DFT results

We ran rev-vdW-DF2 on GeSi3O8 (space group P-4m2) (at 3 GPa) (remark: doubtful) and found that its hole mass (harmonic mean over directions) is 1.736 m_e.
When RbKNb2O6 (space group P4/mmm) (-0.8% uniaxial strain along [001]) is calculated with DFT (PBE) (remark: doubtful), the hole mass (harmonic mean over directions) is 1.512 m_e.
When ZrHfO4 (space group P-4m2) (+2% [001] uniaxial strain) is calculated with DFT (PBEsol), the hole mass (harmonic mean over directions) is 1.231 m_e, the energy relative to the unstrained cell is 3.681 meV/atom and the uniaxial stress, positive in tension is 5.207 GPa.
When AlIn3P4 (space group Cm) is calculated with r2SCAN+D3(BJ), the hole mass (harmonic mean over directions) is 0.248 m_e.
We ran DFT (PBEsol) on sanmartinite (WZnO4) (remark: doubtful) and found that its hole mass (harmonic mean over directions) is 1.076 m_e.
We ran DFT (PBEsol) on Cd2BaP2 (space group P-3m1) and found that its hole mass (harmonic mean over directions) is 0.127 m_e.
We ran DFT (r2SCAN) on cubic CsGeI3 and found that its hole mass (harmonic mean over directions) is 0.051 m_e.
When ScB5N6 (space group P-62m) is calculated with revTPSS (remark: doubtful), the hole mass (harmonic mean over directions) is 2.391 m_e.
When In6P5As (space group P3m1) is calculated with r2SCAN+rVV10, the hole mass (harmonic mean over directions) is 0.164 m_e.
We ran DFT (r2SCAN) on Cd3SSeTe (space group P3m1) and found that its hole mass (harmonic mean over directions) is 0.241 m_e.
When GeS2 (space group P3_221) is calculated with PBE+D3(BJ), the hole mass (harmonic mean over directions) is 0.954 m_e.
We ran DFT (r2SCAN) on GeCSi2O8 (space group P3) and found that its hole mass (harmonic mean over directions) is 1.991 m_e.
When YLu2AlN4 (space group R3m) is calculated with DFT (PBE) (remark: doubtful: the gap is so narrow that the bands may be inverted), the hole mass (harmonic mean over directions) is 0.373 m_e.
We ran revTPSS on Li2Al2SiGe3O12 (space group P1) and found that its hole mass (harmonic mean over directions) is 2.381 m_e.
We ran r2SCAN+rVV10 on FeC2N2O2 (space group C2/m) (remark: doubtful) and found that its hole mass (harmonic mean over directions) is 4.297 m_e.
When TiHf2S6 (space group C2/m) (biaxial ε∥ = -2%, (001) plane) is calculated with LAK, the hole mass (harmonic mean over directions) is 0.348 m_e.